Calculated properties

Compound; Theory; Remark; Exchange-reaction energy with a surface atom [eV]
isolated Ta adatom on Al(100); r2SCAN+rVV10; "a lower site may have been missed; the adatom is metastable, as it's lower once it enters or rearranges the surface; probably depends on the cell's size"; -2.586
isolated Zn adatom on Au(111); r2SCAN+rVV10; -; -0.023
isolated Ga adatom on Cu(110); r2SCAN+rVV10; -; 0.075
isolated Re adatom on Ni(100); RPBE; the adatom is metastable, as it's lower once it enters or rearranges the surface; -1.268